Task: estimate the r²SCAN+rVV10 result for Pt(111) on LaInO3(010) (orthorhombic perovskite structure).
Answer: separation between the metal and substrate slabs 2.01 angstrom

Q: What does r²SCAN+rVV10 give for the LiF(001)–Pd(001) interface?
A: The separation between the metal and substrate slabs is 2.73 angstrom.

Q: What does r²SCAN+rVV10 give for the LiTaO₃(101̄0)–Os(0001) interface?
A: The separation between the metal and substrate slabs is 2.13 angstrom.

Task: estimate the r²SCAN+rVV10 result for the Nb₂O₅(111)–Cr(110) interface.
Answer: separation between the metal and substrate slabs 1.30 angstrom